Relaxed structures from a DFT study of Zr on Sn's site in Zn2SnO4 (P4122)

They can include metastable forms and reference structures, such as a clean host or a free molecule. Learned potentials proposed many of the starting structures, and made any amorphous part.

A periodic cell (O64Sn15Zn32Zr, charge +1, net moment 1 μB), relaxed in HSE06 with forces of up to 0.20 eV/Å left:
112
Lattice="6.133 6.133 -8.6148 6.133 -6.133 -8.6148 -6.133 6.133 -8.6148" pbc="T T T"
Zn 4.726 6.137 -23.666
O 6.042 4.573 -23.638
O 4.536 3.211 -21.632
O 4.556 6.073 -21.593
O 7.713 3.206 -21.453
Zn 6.13 4.754 -21.537
O 2.926 4.546 -19.471
Sn 7.561 3.079 -19.397
O 6.199 4.569 -19.445
O 2.916 1.6 -19.299
O 6.2 1.576 -19.324
O 9.058 1.6 -19.288
O 2.931 7.711 -19.291
Zn 4.591 4.575 -18.295
O 7.748 0.083 -17.281
O 1.483 2.893 -17.311
O 7.707 2.947 -17.329
O 1.57 6.188 -17.284
O 1.581 9.044 -17.324
O 4.611 0.005 -17.204
O 10.758 0.135 -17.213
Zr 3.101 1.297 -17.23
Zn 6.15 1.399 -17.233
Zn 0.014 1.46 -17.23
Sn 9.196 1.489 -17.235
O 4.562 6.201 -17.177
Zn 0.002 7.515 -17.229
Sn 3.064 7.556 -17.231
O 4.526 2.939 -17.141
Zn 1.533 4.591 -16.134
Zn 1.531 10.66 -16.136
O -0.064 1.578 -15.185
O 3.203 1.583 -15.162
O 6.056 1.574 -15.15
O 9.347 1.581 -15.178
O 3.203 7.716 -15.172
Sn -1.462 3.088 -15.083
Sn 4.683 3.076 -15.091
Zn -1.395 6.148 -15.073
Zn 4.753 6.138 -15.077
O -0.077 7.714 -15.127
Sn -1.445 9.203 -15.078
O 3.208 -1.58 -14.991
O 9.344 -1.557 -14.992
Zn 4.788 -0.005 -15.038
O 3.19 4.546 -14.989
O -0.088 4.564 -15.02
O 6.055 4.562 -15.027
Zn 1.582 1.558 -13.991
Zn 7.683 1.554 -14.002
Zn 1.554 7.686 -14.005
O 4.547 -2.935 -13.012
O 4.562 -0.076 -12.969
O -1.586 3.199 -13.028
O 4.552 3.206 -13.027
O -1.58 6.062 -12.971
O 4.563 6.062 -12.97
Sn 3.063 -1.44 -12.932
Zn 6.129 -1.396 -12.918
Sn 9.196 -1.436 -12.924
O 1.57 -0.069 -12.885
O 7.704 -0.075 -12.876
Sn 3.069 4.693 -12.928
Zn 6.132 4.732 -12.935
Zn 0.002 4.759 -12.924
O 1.579 6.065 -12.873
O 7.709 -2.937 -12.828
O 1.588 3.204 -12.839
O 7.721 3.198 -12.834
Zn 4.58 1.561 -11.852
Zn -1.557 7.694 -11.858
Zn 4.537 7.686 -11.863
Zn -1.553 1.56 -11.838
O 2.921 -1.578 -10.873
O -3.2 4.545 -10.856
O 2.94 4.556 -10.866
Sn 7.589 -3.055 -10.779
O 6.206 -1.586 -10.822
Zn 1.385 0.006 -10.772
Zn 7.507 0.002 -10.772
Sn 1.452 3.065 -10.777
Sn 7.58 3.054 -10.773
O 6.211 4.549 -10.83
O 0.089 4.559 -10.835
Zn 1.389 6.136 -10.774
O 6.188 -4.575 -10.663
O 0.077 1.58 -10.725
O 2.935 1.588 -10.681
O 6.205 1.571 -10.721
Zn 4.569 -1.523 -9.707
Zn -1.522 4.505 -9.718
Zn 4.594 4.564 -9.719
O 1.576 0.082 -8.67
O 1.586 2.941 -8.715
O -4.583 6.153 -8.657
O 4.557 0.087 -8.564
Zn 0 1.383 -8.621
Sn 3.065 1.455 -8.62
O 4.533 -3.169 -8.527
O -1.583 2.909 -8.522
O 4.542 2.954 -8.523
Zn 1.542 -1.533 -7.54
Zn 1.55 4.579 -7.545
O 3.2 1.596 -6.557
O -0.074 1.574 -6.513
Sn -1.441 3.066 -6.462
O 3.189 -1.575 -6.361
O -0.064 4.552 -6.406
Zn 1.55 1.548 -5.395
Sn 3.06 -1.438 -4.3
O 1.565 -0.067 -4.243
Zn 1.376 -0.028 -2.163

A periodic cell (O64Sn15Zn32Zr, charge +2), relaxed in DD-RSH-CAM:
112
Lattice="6.133 6.133 -8.6148 6.133 -6.133 -8.6148 -6.133 6.133 -8.6148" pbc="T T T"
Zn 4.771 6.137 -23.718
O 4.545 3.212 -21.654
O 4.571 6.049 -21.614
Zn 6.143 4.74 -21.544
O 7.724 3.188 -21.42
Zn 4.585 7.667 -20.473
O 2.929 4.527 -19.505
Sn 7.576 3.069 -19.386
O 6.231 4.561 -19.446
O 2.905 1.629 -19.297
O 6.178 1.59 -19.25
O 9.05 1.593 -19.27
O 2.934 7.723 -19.285
Zn 4.612 4.659 -18.36
O 1.491 2.956 -17.358
O 7.666 0.131 -17.252
O 7.754 2.968 -17.327
O 1.575 6.207 -17.292
O 1.598 9.021 -17.345
O 10.73 0.131 -17.21
Sn 9.198 1.446 -17.231
Zn 6.275 1.609 -17.151
Zr 3.064 1.724 -17.231
O 4.555 6.207 -17.17
Sn 3.065 7.551 -17.231
O 4.639 2.956 -17.103
Zn 1.518 4.66 -16.102
Zn 1.604 10.477 -16.014
O 5.996 1.545 -15.152
O -0.048 1.59 -15.212
O 3.225 1.63 -15.165
O 9.346 1.592 -15.192
O 3.197 7.722 -15.177
O 5.984 -1.527 -15.072
Sn -1.446 3.069 -15.076
Zn 4.738 6.14 -15.065
Zn -1.398 6.151 -15.078
O -0.082 7.725 -15.129
Sn -1.448 9.206 -15.088
O 9.348 -1.575 -14.996
Zn 4.645 0.017 -14.959
Sn 4.711 3.095 -14.989
O 3.201 4.527 -14.957
O -0.101 4.561 -15.016
O 6.057 4.563 -15.006
O -0.069 10.687 -15.047
O 3.218 -1.624 -14.897
Zn 7.696 1.539 -14
Zn 1.537 1.55 -13.964
Zn 1.545 7.667 -13.989
O 4.565 -2.94 -13.001
Zn 6.133 -1.371 -12.952
Sn 9.214 -1.435 -12.952
O -1.594 3.188 -13.042
O 4.544 3.224 -12.974
O -1.593 6.035 -12.974
O 4.547 6.043 -12.959
O 7.718 -2.909 -12.873
Sn 3.074 -1.47 -12.869
O 1.59 -0.098 -12.873
O 4.542 -0.086 -12.932
O 7.716 -0.09 -12.888
Zn -0.013 4.74 -12.917
Sn 3.049 4.698 -12.895
Zn 6.13 4.762 -12.895
O 1.585 3.212 -12.808
O 7.698 3.193 -12.846
O 1.559 6.049 -12.848
Zn -1.54 7.683 -11.883
Zn 4.569 1.554 -11.808
Zn 4.567 7.672 -11.847
Sn 7.553 -3.038 -10.857
O -3.221 4.51 -10.95
O 2.915 4.558 -10.85
O 2.921 -1.596 -10.848
O 6.206 -1.57 -10.842
Zn 1.394 0.017 -10.769
Zn 7.525 0.007 -10.782
Sn 1.446 3.073 -10.758
Sn 7.575 3.056 -10.787
O 0.066 4.553 -10.8
O 6.28 4.606 -10.775
O 6.267 -4.588 -10.695
O 0.079 1.592 -10.718
O 2.917 1.602 -10.661
O 6.221 1.581 -10.722
Zn 1.36 6.137 -10.744
Zn -1.607 4.345 -9.832
Zn 4.574 -1.498 -9.695
Zn 4.598 4.591 -9.696
Zn 5.987 -4.524 -8.696
O 1.577 0.111 -8.666
O 1.587 2.945 -8.713
O 4.553 0.112 -8.566
Zn -0.001 1.399 -8.611
Zn 6.131 1.4 -8.621
Sn 3.065 1.469 -8.616
O -3.796 5.881 -8.599
O -2.337 5.882 -8.631
O 4.509 -3.165 -8.521
O -1.601 2.888 -8.502
O 4.543 2.945 -8.519
Zn 1.557 -1.499 -7.537
Zn 1.532 4.591 -7.536
O 3.213 1.602 -6.572
O -0.09 1.581 -6.51
O 3.209 -1.597 -6.384
Sn -1.445 3.056 -6.445
Zn 1.561 1.554 -5.424
Sn 3.056 -1.47 -4.362
O 1.588 -0.086 -4.3
Zn 1.485 0.018 -2.274

A periodic cell (O64Sn15Zn32Zr), relaxed in DD-RSH-CAM:
112
Lattice="6.133 6.133 -8.6148 6.133 -6.133 -8.6148 -6.133 6.133 -8.6148" pbc="T T T"
Zn 4.737 6.135 -23.695
O 4.536 3.205 -21.645
O 4.552 6.045 -21.591
Zn 6.129 4.738 -21.536
O 7.726 3.201 -21.438
O 2.931 4.546 -19.49
Sn 7.584 3.068 -19.388
O 6.225 4.556 -19.437
O 2.931 1.606 -19.305
O 6.222 1.582 -19.338
O 9.064 1.596 -19.281
O 2.933 7.73 -19.28
Zn 4.591 4.578 -18.298
O 1.554 0.052 -17.268
O 7.712 0.097 -17.281
O 1.563 2.946 -17.345
O 7.73 2.937 -17.337
O 1.577 6.225 -17.283
O 1.591 9.058 -17.335
O 4.578 0.052 -17.199
O 10.687 0.097 -17.184
Zr 3.067 1.376 -17.233
Zn 6.139 1.415 -17.231
Sn 9.2 1.456 -17.232
O 4.555 6.225 -17.181
Sn 3.066 7.578 -17.232
O 4.569 2.947 -17.121
Zn 1.54 4.578 -16.166
Zn 1.528 10.683 -16.142
O 3.202 1.603 -15.16
O 9.334 1.596 -15.183
O 3.199 7.729 -15.184
Zn 4.756 0.001 -15.055
O -0.09 1.582 -15.127
O 6.039 1.579 -15.127
Sn -1.453 3.068 -15.077
Sn 4.683 3.077 -15.081
Zn -1.398 6.133 -15.079
Zn 4.737 6.135 -15.076
O -0.094 7.714 -15.126
Sn -1.459 9.198 -15.078
O 3.204 -1.586 -14.977
O 9.332 -1.591 -14.974
O 3.201 4.545 -14.974
O -0.094 4.555 -15.028
O 6.047 4.56 -15.023
O -0.1 10.683 -15.022
Zn 7.683 1.55 -14.002
Zn 1.55 1.552 -13.991
Zn 1.546 7.679 -14.002
O 4.536 -2.932 -13.03
O 4.555 -0.093 -12.97
O -1.594 3.201 -13.027
O 4.544 3.208 -13.028
O -1.58 6.042 -12.974
O 4.554 6.046 -12.972
Sn 3.065 -1.452 -12.926
Zn 6.134 -1.4 -12.922
Sn 9.197 -1.448 -12.924
O 1.578 -0.092 -12.875
O 7.711 -0.087 -12.878
Zn 0.002 4.738 -12.929
Sn 3.068 4.685 -12.926
Zn 6.13 4.732 -12.929
O 1.58 6.045 -12.874
O 7.72 -2.925 -12.823
O 1.596 3.205 -12.819
O 7.728 3.201 -12.82
Zn 4.587 1.552 -11.851
Zn -1.551 7.686 -11.859
Zn -1.547 1.546 -11.849
Zn 4.581 7.683 -11.849
O 2.93 -1.591 -10.877
O -3.205 4.546 -10.873
O 2.933 4.542 -10.876
Sn 7.582 -3.055 -10.77
O 6.217 -1.573 -10.828
Zn 1.397 0 -10.77
Zn 7.529 0.002 -10.773
Sn 1.457 3.065 -10.771
Sn 7.586 3.067 -10.771
O 0.099 4.55 -10.829
O 6.221 4.55 -10.824
Zn 1.396 6.135 -10.77
O 6.226 -4.554 -10.724
O 0.093 1.581 -10.724
O 2.935 1.593 -10.668
O 6.225 1.581 -10.725
Zn 4.584 -1.544 -9.696
Zn -1.529 4.549 -9.709
Zn 4.585 4.59 -9.693
O 1.58 0.093 -8.666
O 1.593 2.935 -8.722
Zn 6.126 -4.716 -8.618
O 4.552 0.094 -8.568
Zn 0 1.396 -8.618
Zn 6.131 1.396 -8.617
Sn 3.066 1.455 -8.617
O 4.536 -3.196 -8.513
O -1.591 2.925 -8.515
O 4.539 2.935 -8.513
Zn 1.547 -1.545 -7.54
Zn 1.547 4.59 -7.542
O 3.198 1.593 -6.568
O -0.093 1.582 -6.511
Sn -1.454 3.068 -6.464
O 3.201 -1.592 -6.358
O -0.09 4.551 -6.412
Zn 1.545 1.552 -5.384
Sn 3.067 -1.451 -4.31
O 1.577 -0.093 -4.265
Zn 1.373 -0.001 -2.178

A periodic cell (O64Sn15Zn32Zr, charge +1, net moment 1 μB), relaxed in DD-RSH-CAM with forces of up to 0.13 eV/Å left:
112
Lattice="6.133 6.133 -8.6148 6.133 -6.133 -8.6148 -6.133 6.133 -8.6148" pbc="T T T"
O 6.008 4.598 -23.656
Zn 4.766 6.191 -23.495
O 4.534 3.211 -21.651
Zn 6.133 4.714 -21.514
O 4.55 6.037 -21.519
O 7.713 3.204 -21.442
O 2.921 4.537 -19.486
Sn 7.572 3.077 -19.399
O 6.217 4.556 -19.432
O 2.92 1.597 -19.309
O 6.223 1.581 -19.336
O 9.065 1.605 -19.261
O 2.933 7.722 -19.275
Zn 4.583 4.585 -18.293
O 1.539 0.078 -17.258
O 7.735 0.11 -17.273
O 1.586 2.962 -17.343
O 7.707 2.966 -17.335
O 1.572 6.23 -17.284
O 1.587 9.065 -17.342
O 4.586 0.043 -17.203
Zr 3.092 1.368 -17.241
Zn 6.123 1.412 -17.237
Zn 0.095 1.537 -17.174
Sn 9.142 1.528 -17.223
O 4.546 6.226 -17.179
Sn 3.061 7.584 -17.225
O 4.572 2.94 -17.121
Zn 1.552 4.594 -16.167
Zn 1.527 10.693 -16.148
O 9.384 1.537 -15.2
O 3.209 1.601 -15.166
O 3.195 7.73 -15.181
Zn 4.761 0.001 -15.051
O -0.094 1.581 -15.13
O 6.049 1.579 -15.133
Sn -1.447 3.085 -15.065
Sn 4.687 3.075 -15.08
Zn -1.393 6.149 -15.076
Zn 4.732 6.143 -15.077
O -0.097 7.737 -15.131
Sn -1.46 9.219 -15.084
O 3.198 -1.589 -14.977
O 9.36 -1.537 -14.989
O 3.203 4.545 -14.982
O -0.092 4.561 -15.036
O 6.04 4.565 -15.019
Zn 7.673 1.537 -13.988
Zn 1.577 1.551 -13.981
Zn 1.544 7.68 -14.006
O 4.531 -2.931 -13.029
O 4.552 -0.097 -12.973
O -1.597 3.197 -13.027
O 4.538 3.207 -13.03
O -1.582 6.042 -12.985
O 4.548 6.045 -12.966
Sn 3.06 -1.452 -12.927
Sn 9.19 -1.461 -12.916
Zn 6.128 -1.407 -12.921
O 1.57 -0.095 -12.877
O 7.712 -0.096 -12.875
Zn 0.001 4.743 -12.925
Sn 3.059 4.685 -12.943
Zn 6.131 4.736 -12.943
O 1.577 6.047 -12.874
O 7.713 -2.931 -12.819
O 1.586 3.204 -12.829
O 7.744 3.19 -12.828
Zn 4.587 1.54 -11.863
Zn -1.554 7.682 -11.866
Zn -1.548 1.562 -11.812
O 2.925 -1.595 -10.876
O -3.203 4.544 -10.876
O 2.927 4.529 -10.894
O 6.235 4.537 -10.851
Sn 7.579 -3.063 -10.768
O 6.214 -1.584 -10.825
Zn 1.392 -0.001 -10.77
Zn 7.523 -0.003 -10.766
Sn 1.451 3.06 -10.779
Sn 7.601 3.053 -10.78
O 0.102 4.553 -10.829
Zn 1.395 6.135 -10.774
O 6.203 -4.563 -10.671
O 0.094 1.581 -10.715
O 2.938 1.599 -10.667
O 6.22 1.586 -10.726
Zn 4.586 4.371 -9.848
Zn 4.581 -1.534 -9.707
Zn -1.527 4.538 -9.71
O 4.543 6.161 -8.75
O 1.57 0.098 -8.668
O 1.602 2.943 -8.727
O 4.544 0.085 -8.562
Zn -0.008 1.402 -8.614
Sn 3.057 1.446 -8.617
Zn 6.131 1.391 -8.619
O 4.55 -3.237 -8.509
O -1.593 2.922 -8.512
O 4.54 2.92 -8.522
Zn 1.528 -1.515 -7.53
Zn 1.54 4.587 -7.54
O 3.198 1.615 -6.572
O -0.094 1.584 -6.511
Sn -1.456 3.067 -6.464
O 3.194 -1.61 -6.364
O -0.09 4.552 -6.41
Zn 1.541 1.55 -5.39
Sn 3.064 -1.448 -4.311
O 1.574 -0.091 -4.265
Zn -1.552 1.552 -3.24
Zn 1.374 0 -2.17

A periodic cell (O64Sn15Zn32Zr, charge +1, net moment 1 μB), relaxed in HSE06 with forces of up to 0.25 eV/Å left:
112
Lattice="6.133 6.133 -8.6148 6.133 -6.133 -8.6148 -6.133 6.133 -8.6148" pbc="T T T"
O 6.028 4.591 -23.65
Zn 4.758 6.175 -23.567
O 4.539 3.212 -21.639
O 4.554 6.058 -21.556
O 7.707 3.206 -21.45
Zn 6.13 4.724 -21.518
O 2.925 4.546 -19.473
Sn 7.566 3.077 -19.394
O 6.201 4.563 -19.433
O 2.921 1.596 -19.313
O 6.207 1.572 -19.328
O 9.067 1.593 -19.279
O 2.931 7.715 -19.289
Zn 4.582 4.574 -18.291
O 1.523 0.047 -17.264
O 7.75 0.082 -17.278
O 1.554 2.939 -17.331
O 7.708 2.962 -17.328
O 1.562 6.206 -17.287
O 1.582 9.059 -17.332
O 4.599 0.016 -17.206
O 10.725 0.065 -17.246
Zr 3.092 1.341 -17.237
Zn 6.137 1.398 -17.235
Zn 0.068 1.504 -17.191
Sn 9.163 1.515 -17.229
O 4.555 6.204 -17.179
Sn 3.061 7.567 -17.228
O 4.568 2.934 -17.135
Zn 1.55 4.583 -16.163
Zn 1.529 10.674 -16.144
O 9.371 1.547 -15.187
O 3.201 1.593 -15.16
O 3.196 7.721 -15.172
O -0.076 1.574 -15.142
O 6.059 1.568 -15.142
Sn -1.442 3.083 -15.066
Sn 4.689 3.075 -15.085
Zn 4.743 6.139 -15.079
Zn -1.381 6.151 -15.075
O -0.076 7.726 -15.132
Sn -1.452 9.21 -15.085
O 3.199 -1.579 -14.992
O 9.349 -1.544 -14.999
Zn 4.768 -0.003 -15.048
O 3.199 4.55 -14.994
O -0.078 4.569 -15.031
O 6.057 4.566 -15.025
Zn 7.679 1.547 -13.997
Zn 1.575 1.555 -13.985
Zn 1.552 7.687 -14.005
O 4.54 -2.932 -13.017
O 4.559 -0.077 -12.969
O -1.589 3.201 -13.016
O 4.546 3.204 -13.024
O -1.574 6.061 -12.982
O 4.56 6.061 -12.972
Sn 3.062 -1.441 -12.931
Zn 6.125 -1.397 -12.92
Sn 9.187 -1.447 -12.916
O 1.562 -0.078 -12.878
O 7.701 -0.077 -12.877
Sn 3.066 4.693 -12.938
Zn 6.13 4.741 -12.943
Zn 0.003 4.754 -12.925
O 1.574 6.063 -12.876
O 7.707 -2.937 -12.828
O 1.585 3.205 -12.837
O 7.731 3.192 -12.839
Zn 4.58 1.556 -11.857
Zn -1.556 7.691 -11.863
Zn 4.564 7.687 -11.861
Zn -1.555 1.564 -11.825
O 2.926 -1.586 -10.867
O -3.203 4.552 -10.862
O 2.934 4.551 -10.874
Sn 7.578 -3.057 -10.77
O 6.198 -1.581 -10.823
Zn 1.381 0.003 -10.773
Zn 7.51 -0.001 -10.769
Sn 1.451 3.061 -10.776
Sn 7.587 3.056 -10.779
O 0.088 4.559 -10.83
O 6.214 4.551 -10.842
Zn 1.389 6.134 -10.778
O 6.182 -4.581 -10.669
O 0.076 1.578 -10.72
O 2.936 1.589 -10.679
O 6.205 1.575 -10.725
Zn 4.587 4.484 -9.774
Zn 4.572 -1.534 -9.705
Zn -1.53 4.52 -9.716
O 1.567 0.082 -8.671
O 1.59 2.942 -8.715
O 4.553 0.075 -8.561
Zn -0.008 1.387 -8.618
Sn 3.059 1.445 -8.619
Zn 6.13 1.385 -8.62
O 4.561 -3.221 -8.525
O -1.586 2.916 -8.523
O 4.546 2.94 -8.531
Zn 1.54 -1.527 -7.535
Zn 1.543 4.575 -7.541
O 3.197 1.603 -6.562
O -0.079 1.575 -6.515
Sn -1.449 3.067 -6.463
O 3.195 -1.598 -6.372
O -0.072 4.556 -6.408
Zn 1.547 1.552 -5.395
Sn 3.063 -1.437 -4.308
O 1.565 -0.072 -4.261
Zn 1.367 -0.009 -2.173

A periodic cell (O64Sn15Zn32Zr, charge +1, net moment 1 μB), relaxed in DD-RSH-CAM:
112
Lattice="6.133 6.133 -8.6148 6.133 -6.133 -8.6148 -6.133 6.133 -8.6148" pbc="T T T"
Zn 4.737 6.135 -23.685
O 4.546 3.203 -21.631
O 4.555 6.049 -21.585
Sn 3.074 4.685 -21.514
Zn 6.13 4.744 -21.535
O 7.727 3.196 -21.43
O 2.93 4.544 -19.476
Sn 7.582 3.087 -19.392
O 6.225 4.56 -19.425
O 9.013 1.536 -19.258
O 2.924 1.598 -19.293
O 6.224 1.581 -19.33
O 2.937 7.731 -19.279
Zn 4.582 4.598 -18.294
O 1.545 0.04 -17.257
Zn 6.043 1.533 -17.284
O 1.561 2.939 -17.337
O 7.718 2.897 -17.335
O 1.585 6.226 -17.28
O 1.593 9.054 -17.331
O 4.593 0.077 -17.2
O 10.663 0.109 -17.186
Zn 0.008 1.411 -17.222
Zr 3.04 1.366 -17.217
Sn 9.256 1.525 -17.233
O 4.562 6.231 -17.175
Zn 0.008 7.534 -17.231
Sn 3.072 7.581 -17.234
O 7.72 0.035 -17.081
O 4.554 2.96 -17.119
Zn 1.551 4.584 -16.167
Zn 1.528 10.669 -16.133
O 6.065 1.57 -15.171
O 9.334 1.605 -15.195
O 3.201 7.723 -15.185
Zn 4.762 0 -15.058
O -0.089 1.58 -15.123
O 3.213 1.599 -15.149
Sn -1.437 3.075 -15.062
Sn 4.689 3.071 -15.073
Zn -1.391 6.133 -15.075
Zn 4.743 6.13 -15.078
O -0.094 7.714 -15.13
Sn -1.451 9.194 -15.066
O 3.204 -1.589 -14.968
O 3.213 4.535 -14.973
O -0.085 4.556 -15.029
O 6.053 4.551 -15.02
O -0.102 10.687 -15.016
O 9.339 -1.604 -14.947
Zn 1.553 1.549 -13.978
Zn 7.686 1.551 -13.987
Zn 1.549 7.697 -14.035
O 4.523 -2.944 -13.014
O 4.557 -0.092 -12.966
O -1.581 3.205 -13.018
O 4.55 3.201 -13.022
O -1.569 6.037 -12.969
O 4.555 6.038 -12.969
Sn 3.069 -1.449 -12.919
Zn 6.134 -1.397 -12.901
O 1.581 -0.092 -12.859
O 7.719 -0.089 -12.877
Sn -3.061 4.682 -12.916
Zn 0.001 4.712 -12.949
Sn 3.077 4.675 -12.932
Zn 6.138 4.726 -12.924
O 1.582 6.038 -12.943
O 7.726 -2.926 -12.813
O 1.599 3.212 -12.808
O 7.734 3.201 -12.815
Zn -1.58 7.683 -11.865
Zn 4.593 7.669 -11.854
Zn -1.544 1.548 -11.837
Zn 4.592 1.548 -11.839
Zn 1.366 6.191 -10.968
O 2.939 -1.61 -10.867
O -3.198 4.545 -10.867
O 2.906 4.596 -10.86
Sn 7.581 -3.058 -10.762
O 6.226 -1.569 -10.826
Zn 1.391 0.017 -10.768
Zn 7.535 0.008 -10.767
Sn 1.46 3.087 -10.758
Sn 7.588 3.069 -10.764
O 0.125 4.599 -10.804
O 6.221 4.551 -10.82
O 6.217 -4.554 -10.711
O 0.098 1.605 -10.713
O 2.934 1.615 -10.658
O 6.228 1.583 -10.719
Zn 4.605 -1.515 -9.701
Zn -1.526 4.56 -9.696
Zn 4.59 4.588 -9.69
O 1.588 0.086 -8.668
O 1.594 2.921 -8.707
O 4.563 0.098 -8.562
Zn 0.002 1.392 -8.61
Sn 3.077 1.446 -8.613
O 4.558 -3.165 -8.511
O -1.588 2.932 -8.503
O 4.531 2.943 -8.504
Zn 1.553 -1.533 -7.522
Zn 1.547 4.378 -7.383
O 3.196 1.598 -6.563
O -0.087 1.585 -6.503
O 3.209 -1.596 -6.352
Sn -1.467 3.054 -6.449
O -0.103 4.536 -6.378
Zn 1.547 1.541 -5.367
O 1.581 -0.097 -4.258
Zn 1.371 0 -2.18
